* Mo(CO)6 adsorbed on OH/H2O-terminated GaN(0001), 3 OH and 1 H2O per 4 top Ga atoms, not dissociated, surface concentration 0.95E14 cm-2: r²SCAN+rVV10 (remark: the slab has an unscreened polarization field; the surface is metastable, as it has a lower form) surface deformation energy 0.01 eV, deformation energy of the adsorbate 0.01 eV, interaction energy of adsorbate and substrate frozen in their adsorbed geometries -0.45 eV, ΔEc,nl on adsorption (nonlocal dispersion term) -0.33 eV
* hydroxylated α-Al2O3(0001) slab bearing 5.1 terminal and 5.1 bridged OH per square nanometer of surface, band of the bend of OH bonded to three Al (mixed with the antisymmetric Al-O stretch of OH bonded to three Al; the lower in wavenumber of 2 such; 7 modes per cell), in-plane cell area of 1.4 nm²: DFT (PBEsol) (remark: not checked against measurements) IR intensity per cell from the dynamic dipole normal to the surface 10 km/mol
* α-In2Se3-type monolayer of AlInS3 (S-Al-S-In-S from the bottom), the polar form is the one with its fourfold metal below, in a form with sixfold metals and the middle anion off-centre, on its own relaxed lattice: DFT (LDA) (remark: not checked against measurements) energy difference ΔE with respect to the polar phase 5.95 meV per 5-atom cell
* amorphous Ga-Zn oxide (Ga:Zn = 5:1), Ga atom (with a share of the trapped electrons; neighbours O at 1.91, 1.92 and 1.98 Å; nearest metal Ga at 2.60 Å; 1.38 Å from the defect) at an O vacancy (charge 0; the missing O was bonded to 3 Ga; nearest metals Ga at 1.4 Å, Ga at 1.6 Å, Ga at 2.0 Å, Ga at 2.8 Å and Zn at 3.1 Å): LAK on r²SCAN geometries (remark: such values missed their lab check; a learned potential made the glass) nuclear quadrupole coupling constant C_Q of ⁷¹Ga -17.8 MHz, electric field gradient asymmetry parameter 0.57